Nb2CSb in R-3m, rhombohedral by LDA => volume 15.6 Å³/atom
Zn2CdTe3 in Cmc21, orthorhombic by GGA-PBEsol => mean electron mass 0.08 m_e
Bi2Mg in I4122, tetragonal by LDA => elastic constant C44 15.23 GPa, Poisson's ratio (Hill average) 0.353
tungsten diphosphide in C2/m, monoclinic, sheared by +1.8% between the [100] and [010] axes by r²SCAN => density of states within about 0.2 eV of the Fermi level 0.268 states/eV per atom, Drude plasma energy (mean over directions) 2.888 eV, resistivity times mean free path, ρλ (mean over directions) 27.44 10⁻¹⁶ Ω m², energy relative to the unstrained cell 1.810 meV/atom, shear stress 2.192 GPa
Au2GeS3 in Cmc21, orthorhombic by LDA (remark: doubtful: it includes the strain energy of another functional's geometry) => energy of formation -0.09 eV/atom
wurtzite beryllium sulfide in P63mc, hexagonal, at 3 GPa by r²SCAN => volume 14.1 Å³/atom
PdBaH6 in R-3m, rhombohedral by r²SCAN => mean electron mass 0.40 m_e
SrBa5S2Se4 in C2/m, monoclinic by GGA-PBEsol => longitudinal speed of sound in a polycrystal 3.957 km/s, transverse speed of sound in a polycrystal 2.256 km/s, elastic Debye temperature 232.4 K
Cu8Pt3Ni in P-3m1, trigonal by LDA (remark: doubtful: it includes the strain energy of another functional's geometry) => energy of formation -0.06 eV/atom
InAl4Sb5 in Imm2 by PET-OMat-S (machine-learned potential) (remark: without LO-TO splitting) => top optical phonon 308 cm-1
MgSiPAs in I212121, orthorhombic by PET-MAD-S 1.6 (machine-learned potential) => shear modulus (Hill average) 33.97 GPa, Young's modulus (Hill average) 87.02 GPa, Poisson's ratio (Hill average) 0.281, longitudinal speed of sound in a polycrystal 6.131 km/s, transverse speed of sound in a polycrystal 3.385 km/s, elastic Debye temperature 399.8 K
ZnPbSe2 in R3m, rhombohedral by r2SCAN+rVV10 => density 6.675 g/cm³, mean distance to the nearest neighbour 2.563 Å, lattice constant a 4.040 Å, lattice constant c 22.73 Å, mean distance from the Zn site to its 3 nearest neighbours 2.472 Å
AgSbAsF12 in P1, triclinic by r2SCAN+D3(BJ) => density of states within about 0.4 eV of the Fermi level 0.201 states/eV per atom, highest zone-centre vibration of the computed cell 749.7 cm⁻¹, energy of mixing from AgSb2F12 and AgAs2F12 in the P-1 structure 1.040 meV/atom
Pt2HfS5Se in P3m1, trigonal by LDA => volume 18.6 Å³/atom
Nb3HfS8 in C2/m, monoclinic by vdW-DF3-opt2 => density of states within about 0.4 eV of the Fermi level 0.494 states/eV per atom
InSbS4 in P2/m, monoclinic by r2SCAN+D3(BJ) => energy of formation -0.48 eV/atom